DFT results

We ran DFT-r2SCAN on Mg4Ga2SiB2 (space group P-6m2) and found that its total magnetic moment per atom is 0.00 μB per atom.
When a (310) slab of BaSr3Sc2Ta2O12 (space group Pn-3) is calculated with DFT-r2SCAN, the specific surface energy is 1.52 J m⁻².